Calculated properties

ScInAl2N4 (scandium indium aluminum nitride) (P3m1), (11-20) slab, 5.0 Å thick; PBEsol; surface energy per unit area 1.71 J m-2
Mo3TiCN (Imm2); MACE-MPA-0 (machine-learned potential); average volume per atom 12.3 Å³/atom
KRbGeF6 (P3m1); PBE; static k value 8.8
FeB-type HfSi (Pnma), neutral B interstitial, 32-atom cell; r2SCAN; average DOS within approximately ±0.4 eV of the Fermi level 0.291 states/eV per atom